Computed values

At the r2SCAN level, AgLaOS (space group P4bm) shows an average atomic basin volume of silver from Bader analysis of 18.6 Å^3, an average atomic basin volume of lanthanum from Bader analysis of 19.5 Å^3, an average atomic basin volume of oxygen from Bader analysis of 13.0 Å^3 and an average atomic basin volume of sulfur from Bader analysis of 24.9 Å^3.
According to r2SCAN+SOC, O6Pb2TeZn (space group C2/m) has a spin splitting of the valence band of 0.00 meV, a valence-band linear Rashba/Dresselhaus spin-splitting coefficient of 0.00 eV Å, a spin splitting of the conduction band of 0.00 meV and a spin-splitting parameter α of the conduction band of 0.00 eV Å.